| Crystal | System | Functional | Remark | Result |
|---|---|---|---|---|
| α-cristobalite SiO2(101) surface with 4.9 NH2/nm² | band of the antisymmetric N-H stretch of hydrogen-bonded NH2 bonded to Si (one mode per cell) at the reacting site after the step N-H* + Hf(NEtMe)4 → N-Hf(NEtMe)3* + HNEtMe, 1.6 nm² cell | r²SCAN+rVV10 | one of several forms of this termination; the product may have lower forms | mean length of the stretching bonds 1.014 Å; Cartesian force constant between the bond's two atoms (along the bond) 40.8 eV/Å²; hydrogen-bond length from H to N 2.30 Å |
| silicon (100)-(2×1) surface with one OH group and one hydrogen atom per dimer and the groups lined up on one side of the row | band of the O-H stretch of OH bonded to Si (2 modes per cell) at the reacting site before the step O-H* + MoO2Cl2 → O-MoO2Cl* + HCl, 1.2 nm² cell | GGA-PBEsol | - | mean length of the stretching bonds 0.974 Å |